{"formula": "ZrO2(-111) (monoclinic, hydroxylated, bridging OH at 4.5 nm⁻²)", "case": "surface Zr atom (bonded to H and 6 O; 1.3 Å below the adsorbate-free surface's top heavy atom) beside the adsorbed product of the step O-Zr(C5H5)(NMe2)2* → O-ZrH(C5H5)(NMe2)* + MeN=CH2 (earlier: ZrCp(NMe2)3 binds at O-H and loses NMe2 as HNMe2), coverage = 0.75/nm2", "xc": "PBEsol ΔSCF on r²SCAN+rVV10 geometries", "remark": "its lab check passed, but had no case like this; the product may have lower forms; less sure for a transition metal in a compound", "Zr 3d5/2 relative binding energy (substrate line set to zero) [eV]": 0.02}